Simulation summary

Formula  Symmetry  Case  Theory  Remark  Result
tetragonal InGaP2(001) [zincblende (100)] on top of cubic Ar(100)  -  -  r2SCAN+rVV10  -  work of separation 0.108 J/m²; shortest distance across 3.64 Å; interface dipole 0.135 eV
orthorhombic PtF4(010)/tetragonal Sr3Ti2O7(001) interface  -  -  r2SCAN+rVV10 with HSE06 band edges  -  valence offset (film less substrate) -1.38 eV; conduction offset (film less substrate) -1.53 eV
rock-salt NbN(100) on top of orthorhombic AlGaN2(010) [wurtzite (10-10)]  -  -  r2SCAN+rVV10  -  shortest distance across 1.94 Å; interface dipole -1.21 eV
Fm-3m Cu(111) on P-3m1 CaZn2P2(0001)  -  -  r2SCAN+rVV10  this method failed a lab check: work of separation  work of separation 1.68 J/m²
cubic W3Al  Pm-3n, #223  -  r2SCAN  -  magnetic moment 0.00 μB/atom
body-centered cubic Nb(110) contact to cubic Cu3TaS4(110)  -  -  r2SCAN+rVV10 with HSE06 band edges  this method failed a lab check: a barrier's change between two metals on one substrate  electron barrier 0.940 eV; hole barrier 1.91 eV
HfSi2 on top of InGaP2(110)  -  -  r2SCAN with HSE06 band edges  this method failed a lab check: a barrier's change between two contacts on one III–V crystal; this method failed a lab check: a barrier's change between two nitrides or other such compounds on Si or Ge  electron barrier 0.444 eV; hole barrier 1.29 eV
orthorhombic TiIrGe  Pnma, #62  (100) surface  r2SCAN  -  surface energy 1.77 J/m2